First-principles data

Crystal; Symmetry; Method; Remark; Energy of mixing ΔE_mix (reference states: ZnGeN2 and ZnSiN2, both in space group Pna21) [meV atom⁻¹]
Zn2SiGeN4; Pc; DFT (r2SCAN); doubtful: it includes the strain energy of another functional's geometry; 2.957